ZnO (P63mc) with S on 2.78% of the O sites (1.2×10²¹ cm⁻³) (periodic array of neutral dopants, at the undoped r2SCAN lattice, site symmetry 3m) was studied in r2SCAN (remark: not checked against measurements), where its interatomic distance from S averaged over its first nearest neighbors (1NN) equals 2.232 Å, its distance from S to its closest neighboring atom equals 2.226 Å, its maximum nearest-neighbour distance of S equals 2.250 Å, its magnitude of the S off-centring from the lattice site equals 0.03 Å and its average first-shell distance around the replaced atom in the undoped lattice equals 1.973 Å.